Compound & Case & Theory & Ga(central)–O(leaving) bond length [angstrom] & Magnitude of the unstable-mode frequency [cm⁻¹] \\
\hline
second transition state in the aqueous cleavage of the Ga-O bond of Ga(OH)2(H2O)-OSi(OH)3 (a cluster model of a silicate of Ga) by H2O2 (keeping its O-O bond) & 3 further explicit waters, etchant at 1 mol/L, a path on which the metal first binds the new group; at this point: 2 H transfers & B3LYP-D4/C-PCM & 1.849 & 395 \\
third transition state in the aqueous cleavage of the Ga-O bond of Ga(OH)2(H2O)-OSi(OH)3 (a cluster model of a silicate of Ga) by H3PO4 & 3 further explicit waters, etchant at 1 mol/L, a path on which the metal first binds the new group; at this point: H transfer & B3LYP-D4/C-PCM & 2.000 & 699 \\